Computed values

When Cu₂GaGeY (P4/nmm) is calculated with r²SCAN, the shear modulus is 58.2 GPa, the Young modulus is 148 GPa, the Poisson's ratio is 0.28, the density is 7.16 g/cc, the inverse volume compressibility is 110 GPa and the universal anisotropic index is 0.27.
We ran r²SCAN on CFe₆NZn₂ (C2/m) and found that its shear modulus is 86.6 GPa, its Young modulus is 221 GPa, its Poisson's ratio is 0.28, its density is 7.28 g/cc, its inverse volume compressibility is 163 GPa and its universal anisotropic index is 0.16.